freestanding (001)-oriented HfO2 thin film 6 cation layers thick, cut from the ferroelectric orthorhombic Pca2_1 phase, polar axis c, at -3% biaxial strain, with 1 × (OH⁻ added on the positive face and H⁺ added on the negative face) per 25 Å² cell; HSE06 on r2SCAN+rVV10 geometries (remark: not checked against measurements); surface energy (mean of both faces, relative to the equally strained crystal and free H2O at 0 K) 1.27 J/m²; energy relative to the bulk monoclinic (P21/c) phase without strain and free H2O at 0 K 502.7 meV per cation; energy of the equally strained crystal that it was cut from relative to the bulk monoclinic (P21/c) phase without strain 176.0 meV per cation
a free-standing (111) film of 5 cation layers cut from cubic P-43m ZrO2, in-plane lattice relaxed, with areas as cut, bare, held to its symmetry; LDA on r2SCAN+rVV10 geometries (remark: not checked against measurements; keeps its phase only while its symmetry is held); surface energy (mean of both faces) 1.13 J/m²; energy relative to the bulk monoclinic (P21/c) phase 382.9 meV per cation; magnitude of the difference between its faces' vacuum levels 0.09 eV
freestanding (100)-oriented monoclinic Hf0.5Zr0.5O2 (P21/c) thin film with a thickness of 6 cation layers, Hf and Zr in alternate planes, at +3% biaxial strain, bare; r2SCAN+rVV10 (remark: not checked against measurements); surface energy (mean of both faces, relative to the equally strained crystal) 1.94 J/m²; energy relative to the bulk monoclinic (P21/c) phase without strain 660.7 meV per cation; energy of the equally strained crystal that it was cut from relative to the bulk monoclinic (P21/c) phase without strain 74.4 meV per cation; magnitude of the difference between its faces' vacuum levels 0.00 eV